DFT results

Within PBEsol, hexagonal Li2SrHfGe2 (P-62m) is found to have a calculated gap between filled and empty levels of 0.057 eV. monoclinic Hf3Se5Te (Cm) was studied in optB86b-vdW (remark: doubtful), where its density of states within about 0.2 eV of the Fermi level equals 0.100 states/eV per atom.